Calculated properties

1. SnSi5C2Ge4 (P1), neutral C vacancy (next to 3 Si and 1 Sn), 24-atom cell, from the pure elements: PET-OMat-S (machine-learned potential) defect formation energy -1.6 eV
2. In5NAs4 (I-4), neutral In vacancy (next to 1 N), 30-atom cell, from the pure elements: PBEsol defect formation energy 3.3 eV
3. TlMnAsI$_6$ (P312), neutral I vacancy (V$_\text{I}$), 27-atom simulation cell, with respect to the elemental phases: PBEsol defect formation energy 1.8 eV
4. GaAlSb2 (C222), neutral Sb-on-Ga antisite (site 1 of 2), 24-atom cell, from the pure elements: HSE06 (remark: doubtful: it includes the strain energy of another functional's geometry) defect formation energy 2.2 eV
5. SrCuF$_4$ (I4/mcm), neutral Cu vacancy (V$_\text{Cu}$), 24-atom simulation cell, with respect to the elemental phases: HSE06 (remark: doubtful: it includes the strain energy of another functional's geometry) defect formation energy 6.8 eV
6. TeP$_2$O$_6$F$_2$ (P$\bar{3}$), neutral native O interstitial (O$_\text{i}$), 33-atom simulation cell, with respect to the elemental phases: SevenNet-0+D3(BJ) (machine-learned potential) defect formation energy 1.2 eV
7. Y$_2$IrNi (Fm$\bar{3}$m), neutral Y vacancy (V$_\text{Y}$), 32-atom simulation cell, with respect to the elemental phases: r2SCAN+rVV10 defect formation energy 3.4 eV
8. HfSnSi$_2$O$_8$ (Cmmm), neutral Hf-on-Si antisite defect (Hf$_\text{Si}$), 24-atom simulation cell, with respect to the elemental phases: HSE06 (remark: doubtful) defect formation energy -2.2 eV
9. Ga$_3$AlAs$_2$Sb$_2$ (C2), neutral Ga-on-Al antisite defect (Ga$_\text{Al}$), 32-atom simulation cell, with respect to the elemental phases: PBEsol defect formation energy 0.1 eV
10. Pd13Sn2 (P-1), neutral Pd vacancy (site 3 of 7), 30-atom cell, Pd-rich: PBEsol defect formation energy 1.1 eV
11. ZrSi3O8 (Cmmm), neutral O vacancy (next to 3 Si), 24-atom cell, from the pure elements: AM05 defect formation energy 6.0 eV
12. NpAs$_2$ (P4/nmm), neutral As vacancy (V$_\text{As}$) (8-fold site), supercell size: 24 atoms, chemical potential limit: As-rich: MACE-MPA-0 (machine-learned potential) defect formation energy 1.6 eV